Calculated properties

r2SCAN run on zinc-blende ZnSe in F-43m, Sn on Zn's site, charge +2 (remark: such values missed their lab check, which had only other elements) finished: initial-state Se 3d core-level binding-energy shift relative to the perfect crystal, averaged over 4 atoms 2.6 Å from the defect center = 1.43 eV, initial-state Zn 2p core-level binding-energy shift relative to the perfect crystal, averaged over 11 atoms 4.1 Å from the defect center = 0.76 eV